Formula & Space group & Method & Lowest zone-centre optic mode frequency (negative when imaginary) [cm-1] & Average electronic part of the relative permittivity & Long-wavelength index of refraction (isotropic average) \\
\hline
CaCdZn$_2$S$_4$ & No. 38 & GGA-PBEsol & 44.68 & 5.674 & 2.382 \\